Calculated properties

Al3Ti (I4/mmm, tetragonal), freestanding NW (wire axis ∥ [100], D = 1.02 nm), D022 structure, 20 atoms per repeat, as Al15Ti5; r²SCAN (remark: magnetic here, unlike the bulk, perhaps spuriously; functionals differ widely on its moments; a lower magnetic state may have been missed); highest atom-resolved magnetic moment 0.94 μ_B; lowest site magnetic moment (largest moment taken as positive) -0.04 μ_B; net total of the atom-resolved magnetic moments (20-atom cell) 2.79 μ_B